Calculated properties

| Crystal | Space group | System | Method | Remark | Result |
|---|---|---|---|---|---|
| Pm-3m TbHg(111) on 6H SiC(0001)B | - | - | r2SCAN+rVV10 with HSE06 band edges | this method failed a lab check: a barrier's change between two metals on one substrate; 4f levels left out | electron barrier 1.71 eV; hole barrier 1.20 eV |
| Y₂Cu₄AuGa₃ | P4̄m2 | 197Au Mössbauer spectrum | r2SCAN | - | quadrupole splitting (Au) -1.11 mm/s; field gradient Vzz (Au) -10.5 ×10²¹ V/m²; field gradient's asymmetry (Au) 0.00 |
| η-Ta₂N₃ | Pnma | - | r2SCAN+SOC | The undoped crystal's own electrons and holes change the coefficient by 10 μV/K or more up to 10²¹ per cm³ at 300 K, up to 10²¹ at 600 K and up to 10²¹ at 900 K, and the second set's often at heavier doping and lower temperature too. Those values hang on the overlap, and on giving electrons and holes the same relaxation time. r2SCAN can close a real gap. HSE06 gives these bands no gap | undoped Seebeck coefficient (a, 900 K) -5 μV/K |
| C2/m NbAs2(20-1) on R-3m GeSb2Te4(0001) | - | - | r2SCAN+rVV10 with HSE06 band edges | this method failed a lab check: a barrier's change between two metals on one substrate | electron barrier 0.08 eV; hole barrier 0.04 eV |
| Y2Fe2CP2 | C2/m | - | r2SCAN | The state that began with all its spins parallel has moments of quite other sizes, and lies 76 meV per spin above this order in r2SCAN, which is far less than in the model. So its spins don't follow the model, and none of these values can be relied on | Curie Weiss temperature -395 K |
| Bi₃InS₆ | R3m | hole carriers | r2SCAN+SOC | The undoped crystal's own electrons and holes change the coefficient by 10 μV/K or more up to 10¹⁸ per cm³ at 600 K and up to 10¹⁹ at 900 K, and the second set's often at heavier doping and lower temperature too. Those values, of which some even have their sign reversed, hang on the gap, and on giving electrons and holes the same relaxation time. r2SCAN usually makes a gap too narrow. HSE06 gives these bands a gap of 0.81 eV | highest power factor over relaxation time (with a coefficient of at least 100 microvolt per K, 300 K) 3.6 ×10¹⁰ W/(m K² s) |
| Cu₀.₃₇₅Mg₀.₆₂₅O | Fm3̄m | disordered solid solution | r2SCAN | The cell didn't keep the structure that is given, since it was strained by 6%, so its values are those of a distorted form | mixing energy 2.4 meV/atom; interaction parameter 0.021 eV per shared site; net spin moment 0.00 μB/atom; volume above Vegard's law 2.4 % |
| PtSi3As2 | P1 | - | r2SCAN | - | rms displacement along one axis at 0 K (Pt) 0.028 Å; rms displacement along one axis at 0 K (Si) 0.046 Å; rms displacement along one axis at 0 K (As) 0.037 Å |